Computed values

formula	case	theory	remark	TS energy relative to separated reactants [eV]
model SiOCH: methylated a-SiO2, 2.8 Si-CH3 nm⁻², 1.4 OH nm⁻²	reaction C-H* + RuO4 → C-(RuO4·H)*, 1.45 nm² supercell	ωB97M-V//r²SCAN+rVV10	r2SCAN+rVV10 missed its lab check on barriers; its electronic state is in doubt; one patch of a glass that a learned potential made; the slab may have a lower form	0.79